Computed values

the reaction SiH2N(C(CH3)(NCH(CH3)2))(CH(CH3)2)* → SiHN(C(CH3)(NCH(CH3)2))(CH(CH3)2)* + H* on Ni/Si-terminated NiSi(010) (axes b < a < c) was studied in harmonic transition-state theory on RPBE//rev-vdW-DF2, where its base-10 logarithm of the forward reaction rate constant in s⁻¹ at 200 °C equals 8.1, its base-10 logarithm of the forward reaction rate constant in s⁻¹ at 300 °C equals 9.0, its base-10 logarithm of the forward reaction rate constant in s⁻¹ at 400 °C equals 9.7 and its log₁₀(k_−1/s⁻¹), reverse step, per site with θ = 1 for each reacting adsorbate, T = 300 °C equals 8.6.
A Ga atom (bonded to 4 O at 1.81 to 1.89 Å) (the highest in coupling of 4 such) in amorphous InGaZnO4 with a low mass density of 4.75 g cm⁻³ (quenched sample no. 8, free of defects) was studied in r2SCAN with semicore states (remark: such values missed their lab check; a learned potential made the glass), where its C_Q (e²qQ/h) of ⁷¹Ga equals 21.9 MHz.
Within harmonic transition-state theory on optB88-vdW//rev-vdW-DF2, cyclo[C(CH2)CHCHCHCH]_ad + O_ad → cyclo[C(CH)CHCHCHCH]_ad + OH_ad on the (211) surface of Ir (remark: the same calculation in rev-vdW-DF2 missed its lab check on barriers) is found to have a log10(k_f/s⁻¹) at 200 °C, per site at unit coverages of -3.9, a log10(k_f/s⁻¹) at 300 °C, per site at unit coverages of -1.0, a log10(k_f/s⁻¹) at 400 °C, per site at unit coverages of 1.1 and a log₁₀(k_−1/s⁻¹), reverse step, per site with θ = 1 for each reacting adsorbate, T = 300 °C of 3.4.
Within binary-encounter-Bethe (BEB) theory on Hartree-Fock orbitals with an ωB97M-V threshold, gaseous GeClI2 (name: chlorodiiodogermyl radical) (remark: not checked against measurements) is found to have a rate coefficient for ionization by electron impact (Maxwell–Boltzmann distribution, k_BT_e = 2 eV) of 6.9e-16 m³/s, a rate coefficient for ionization by electron impact (Maxwell–Boltzmann distribution, k_BT_e = 3 eV) of 5.2e-15 m³/s, a rate coefficient for ionization by electron impact (Maxwell–Boltzmann distribution, k_BT_e = 5 eV) of 3.1e-14 m³/s and a rate coefficient for ionization by electron impact (Maxwell–Boltzmann distribution, k_BT_e = 10 eV) of 1.4e-13 m³/s.